With PBEsol, we obtain for CLiMn (P4/nmm) (remark: the magnetic order is undecided) a magnetization M of 0.26 Bohr magnetons per atom.
With r²SCAN, we obtain for TaFe3 (P4/mmm) a computed band gap of 0.00 eV.
Calculations on BCo$_2$Ni$_4$ (Pbcm) with r²SCAN yield an E$_{form}$ of -0.07 eV per atom.
With r²SCAN, we obtain for Cu2MgSiTe4 (I-42m, no. 121) a density of 5.15 g/cm3, a ΔE vs. competing phases of 24 meV/atom and a cohesive energy of 3.25 eV per atom.
With r²SCAN+rVV10, we obtain for Hf$_2$O$_6$Te (P$\bar{1}$) a mean atomic volume of 12.5 Å³ per atom.
Calculations on ordered Sn$_{0.5}$Ge$_{0.5}$ (P2$_1$/m) with r²SCAN yield a magnetization M of 0.00 Bohr magnetons per atom.
Calculations on Ca$_4$CoNi$_3$O$_{24}$Si$_8$ (P2) with r²SCAN+U yield a mean atomic volume of 11.0 Å³ per atom.
With r²SCAN+rVV10, we obtain for S$_3$Sc$_2$ (P2$_1$/m) a density of 2.88 g/cm3 and a cohesive energy of 5.71 eV per atom. Experiment gives S3Sc2 (Fddd) a cohesive energy of 5.71 eV per atom (heats of formation). Experiment gives S3Sc2 (orthorhombic, Fddd) a density of 2.91 g/cm³ (298 K).
With r²SCAN+rVV10, we obtain for Ge$_2$MgSe$_5$ (C2/m) a computed smallest direct gap of 1.31 eV.
With r²SCAN+U, we obtain for Cu2O(SO4) (Fddd) a computed smallest direct gap of 2.06 eV.
Calculations on Ca$_3$CuO$_6$Os (R$\bar{3}$c) with r²SCAN+U yield an E$_{form}$ of -2.32 eV per atom.
Calculations on Cr$_2$NiO$_4$ (Imma) with r²SCAN+U (remark: the magnetic order is undecided) yield a volume magnetization μ$_{0M}$ of 0.00 T and an E(lowest non-FM order) − E(FM) of -50 meV per magnetic atom. Experimentally, Cr2NiO4 (spinel, Fd-3m) has a saturation moment per atom of 0.0457 μB.